DFT results

a free-standing (101) film of 6 cation layers cut from tetragonal (P42/nmc) ZrO2, indexed on a 3.6 × 3.6 × 5.2 Å cell, bare, doped with 2 Sm for Zr and 1 O vacancy per 45 Å² cell, dopants in the outermost cation layer
functional: r2SCAN on r2SCAN+rVV10 geometries
remark: the same calculation in r2SCAN+rVV10 missed its lab check; the doped film is only metastable with the dopants in the middle
segregation energy relative to the film centre, negative if favourable: -0.638 eV per Sm